Simulation summary

Formula	Case	Method	Remark	Result
thermal ALD of Ir on Ir(111) from IrCl3, then HCOOH	doses: 10 Pa for 2 s then 100 Pa for 10 s, with 5 s purges	a mean-field microkinetic model on rev-vdW-DF2 (worse than guessing on published processes)	this model missed its lab check; self-limited growth; growth may be false, as a reactant would probably just condense	net growth per cycle (GPC) of Ir at 200 °C 3.7 atoms/nm²
IrSi thermal ALD (surface: Si-terminated IrSi(011), axes: b < a < c, pulse 1: Ir(acac)(CO)₂, pulse 2: Si₃H₈)	doses: 10 Pa for 2 s then 100 Pa for 10 s, with 5 s purges, acac: acetylacetonate	a mean-field microkinetic model on RPBE//rev-vdW-DF2 (worse than guessing on published processes)	this model missed its lab check; growth from the precursor alone may be false; the precursor already loosens a ligand as it lands; the model has no sink for the precursor's carbon, so any that stays limits growth; saturation is unsure, as dense layers rebuild the surface; self-limited growth, off the film's composition, with solid SiO2 favoured	net growth per cycle (GPC) of Ir at 300 °C 0.98 atoms/nm²; net growth per cycle (GPC) of Si at 300 °C 0.60 atoms/nm²